Calculated properties

* Ga2Se2S in P1, #1: DFT (r2SCAN) theoretical widest DOS gap near the Fermi level E_F 1.489 eV, theoretical occupied-unoccupied gap 1.489 eV
* In2AlGaSe4, sheet: hybrid DFT (HSE06) EA 3.51 eV
* MgAgN in Pnma, (010) surface, 7.1 Å film: vdW-DF-C09 (remark: doubtful: it includes the strain energy of another functional's geometry) surface formation energy 1.51 J m-2
* Cd4SeS3 in P-43m, #215: PBEsol+D3(BJ) theoretical bandgap energy 0.89 eV
* ZrTiN2(001) surface in Pmmn, #59, 12.4 Å thick film: DFT-PBEsol work function 3.00 eV
* SnGe3Si2N8 in Pm, #6, neutral N vacancy (site 8 of 8), supercell of 28 atoms: DFT-PBEsol (remark: doubtful) theoretical widest DOS gap near the Fermi level E_F 0.881 eV
* TiSnS4 in P3m1, #156, vanadium on the Ti site, sublattice concentration 1/4: PBE+D3(BJ) cell length a 3.518 Å, c-axis length 11.45 Å, mean dopant–neighbour distance over the 6 closest atoms 2.414 Å, ΔV_atom/V_atom -0.953 %
* Al3InPAs3 in Pm, #6, neutral interstitial P, supercell of 32 atoms: DFT-PBE (remark: doubtful) net spin magnetization integrated over the cell 0.906 μ_B
* PdNi in R-3m, (11-20) surface, 5.4 Å film: DFT-PBEsol work function 4.81 eV
* chalcopyrite LiInTe2 in I-42d, (110) surface, 4.6 Å film: DFT-PBE surface formation energy 0.19 J m-2
* HfSiC2 in R3m, #160, neutral F interstitial defect, supercell of 28 atoms: DFT-PBEsol theoretical widest DOS gap near the Fermi level E_F 1.264 eV, theoretical occupied-unoccupied gap 0.000 eV
* TiMn2Sn(100) surface in Ama2, #40, 8.8 Å thick film: DFT-PBEsol (remark: doubtful) density of states within about 0.2 eV of the Fermi energy 1.045 states/eV per atom, spin polarisation in the vicinity of the Fermi level -6.20 %, largest single-site spin moment (m_max) 2.345 μ_B